Computed values

[MACE-MPA-0 (machine-learned potential)] YScO3 (space group #31): ΔE_mix vs. Pnma Sc2O3 and Pnma Y2O3 = 34.81 meV/atom
[MACE-MPA-0 (machine-learned potential)] YSc3O6 (space group Pmn21): ΔE_mix vs. Pnma Sc2O3 and Pnma Y2O3 = 49.15 meV/atom